Computed values

Crystal & Space group & Theory & Remark & Calculated band gap [eV] \\
\hline
Tb2NpN4 & Pbam & HSE06 hybrid DFT & 4f levels left out & 2.20 \\